According to r2SCAN+U, Ce5C2Cl9 (space group P-1) has a number of electrons in occupied 5d states per Ce atom of 1.6, a number of electrons in occupied 4f states per Ce atom of 1.2, a centre of gravity of the occupied Ce 4f states with respect to the top of the valence band of -0.34 eV, a number of electrons in occupied 2p states per C atom of 3.0, a centre of gravity of the occupied C 2p states with respect to the top of the valence band of -2.37 eV and a number of electrons in occupied 3p states per Cl atom of 5.4.
At the DFT (r2SCAN) level, MnRh₁₂Ir₃ (space group P4/mmm) shows a number of electrons in occupied 3d states per Mn atom of 5.5, an occupied Mn 3d band centre relative to EF of -2.92 eV, a number of electrons in occupied 4d states per Rh atom of 8.2, an occupied Rh 4d band centre relative to EF of -3.17 eV, a number of electrons in occupied 5d states per Ir atom of 7.8 and an occupied Ir 5d band centre relative to EF of -3.59 eV.
According to DFT (r2SCAN), Sc3Ir2In (space group P4/mmm) has a number of electrons in occupied 3d states per Sc atom of 1.8, an occupied Sc 3d band centre relative to EF of -2.73 eV, a number of electrons in occupied 5d states per Ir atom of 8.1, an occupied Ir 5d band centre relative to EF of -3.23 eV, a number of electrons in occupied 5s states per In atom of 1.2 and an occupied In 5s band centre relative to EF of -5.83 eV.
At the DFT (r2SCAN) level, BaPt₂In₂ (space group I4/mmm) shows a number of electrons in occupied 5p states per Ba atom of 6.0, an occupied Ba 5p band centre relative to EF of -13.75 eV, a number of electrons in occupied 5d states per Pt atom of 9.2, an occupied Pt 5d band centre relative to EF of -2.87 eV, a number of electrons in occupied 5s states per In atom of 1.3 and an occupied In 5s band centre relative to EF of -5.94 eV.
At the DFT (r2SCAN) level, CrCoRuSi (space group F-43m) shows a number of electrons in occupied 3p states per Si atom of 2.9 and an occupied Si 3p band centre relative to EF of -4.77 eV.
At the r2SCAN+rVV10 level, C15H14F2N2Si (space group P-1) shows a number of electrons in occupied 2p states per N atom of 3.1, a centre of gravity of the occupied N 2p states with respect to the top of the valence band of -4.53 eV, a number of electrons in occupied 1s states per H atom of 0.7, a centre of gravity of the occupied H 1s states with respect to the top of the valence band of -5.41 eV, a number of electrons in occupied 3p states per Si atom of 1.2 and a centre of gravity of the occupied Si 3p states with respect to the top of the valence band of -4.79 eV.
According to DFT (r2SCAN), LaMgNi₁₀ (space group Pmmm) has a number of electrons in occupied 5d states per La atom of 2.6, an occupied La 5d band centre relative to EF of -2.90 eV, a number of electrons in occupied 4f states per La atom of 0.3, an occupied La 4f band centre relative to EF of -1.83 eV, a number of electrons in occupied 3d states per Ni atom of 8.8 and an occupied Ni 3d band centre relative to EF of -1.94 eV.
At the DFT (r2SCAN) level, CuCrRhSe₄ (space group Imma) shows a number of electrons in occupied 4p states per Se atom of 4.5 and an occupied Se 4p band centre relative to EF of -3.37 eV.
At the r2SCAN+rVV10 level, C₁₆H₁₁BrO (space group Pc) shows a number of electrons in occupied 2p states per C atom of 2.8, a centre of gravity of the occupied C 2p states with respect to the top of the valence band of -4.86 eV, a number of electrons in occupied 1s states per H atom of 0.7, a centre of gravity of the occupied H 1s states with respect to the top of the valence band of -5.78 eV, a number of electrons in occupied 2p states per O atom of 4.6 and a centre of gravity of the occupied O 2p states with respect to the top of the valence band of -3.25 eV.
At the DFT (r2SCAN) level, Sc₃Pt₂Au (space group P4/mmm) shows a number of electrons in occupied 3d states per Sc atom of 1.8, an occupied Sc 3d band centre relative to EF of -2.87 eV, a number of electrons in occupied 5d states per Pt atom of 9.0, an occupied Pt 5d band centre relative to EF of -3.84 eV, a number of electrons in occupied 5d states per Au atom of 9.6 and an occupied Au 5d band centre relative to EF of -5.14 eV.
At the DFT (r2SCAN) level, RhAu2Ga8 (space group C2/m) shows a number of electrons in occupied 4p states per Ga atom of 1.9 and an occupied Ga 4p band centre relative to EF of -4.13 eV.
According to DFT (r2SCAN), LiInMo2O8 (space group C2/c) has a number of electrons in occupied 2p states per O atom of 4.8 and a centre of gravity of the occupied O 2p states with respect to the top of the valence band of -2.13 eV.